With rev-vdW-DF2, we obtain for an ordered monolayer of the thiol C10H5F17S (R-SH → RS* + ½ H2, R = 1H,1H,2H,2H-perfluorodecyl) on bare (100)-oriented copper surface (2.25 molecules per square nanometre, with 1 in the computational cell) (remark: not checked against measurements) a work function of the surface without the monolayer of 4.81 eV.
With optB88-vdW on rev-vdW-DF2 geometries, we obtain for an ordered monolayer of the alcohol C12H26O (R-OH → RO* + ½ H2, R = dodecyl) on bare (110)-oriented molybdenum surface (3.58 molecules per square nanometre, with 1 in the computational cell) (remark: not checked against measurements; noisy by about 0.05 eV) a work function of the surface without the monolayer of 4.85 eV.